DFT results

SrPbHf₂O₆ (space group I4̄2m, tetragonal), (100) face, d_slab = 5.7 Å | DFT-PBEsol | mean distance to the nearest neighbour: 2.052 Å | distance between the film's outermost nuclei: 4.387 Å | shortest distance between two atoms: 1.893 Å
Pb5S3SeTe (space group R3m), (11-20) surface, 6.4 Å film | DFT-PBEsol | mean distance to the nearest neighbour: 2.715 Å | distance between the film's outermost nuclei: 4.619 Å | shortest distance between two atoms: 2.519 Å
L21 Co₂NiGe, (110) face, d_slab = 4.0 Å | DFT-PBEsol | mean distance to the nearest neighbour: 2.386 Å | distance between the film's outermost nuclei: 2.346 Å | shortest distance between two atoms: 2.369 Å
WMo2S3Se3 (space group Cm), sheet, 1 layer | PBE+D3(BJ) | mean distance to the nearest neighbour: 2.445 Å | height between the outermost atoms: 3.430 Å | lattice constant a: 3.216 Å | lattice constant b: 16.70 Å
Ta, (110)-oriented film, ≈14 Å thick, Ta → W substitution at the outermost Ta sites | DFT-PBEsol | mean distance to the nearest neighbour: 2.719 Å | height between the outermost atoms: 11.21 Å | distance from a replaced site to the nearest atom of the rest of the film: 2.670 Å
Zn, (0001) film, about 7 Å thick, with Al for the outermost Zn | DFT-PBE | mean distance to the nearest neighbour: 2.633 Å | height between the outermost atoms: 4.846 Å | distance from a replaced site to the nearest atom of the rest of the film: 2.860 Å
Ta₂C, (101̄0)-oriented film, ≈8 Å thick, Ta → V substitution at the outermost Ta sites | DFT-PBEsol | mean distance to the nearest neighbour: 2.094 Å | height between the outermost atoms: 6.307 Å | distance from a replaced site to the nearest atom of the rest of the film: 1.993 Å
GeSi2C2Sn (space group I-4m2), (100) surface, 3.5 Å film | DFT-r2SCAN | mean distance to the nearest neighbour: 1.954 Å | distance between the film's outermost nuclei: 5.729 Å | shortest distance between two atoms: 1.769 Å